Calculated properties

N3≡Ga• dangling bond near the Al2SiO5/GaN(0001) interface, 0.9 Å into the GaN from interface 1, the Ga face, (0001), of GaN against Al2SiO5, total charge 0, reaction: among the atoms of Ga• + H2, a step that breaks H-H and forms Ga-H
functional: r²SCAN
remark: one path at one site in one model; the end was held apart, and is no minimum; not checked against measurements
energy of the final state relative to the neutral dangling bond alone and H2 in the gas: 1.46 eV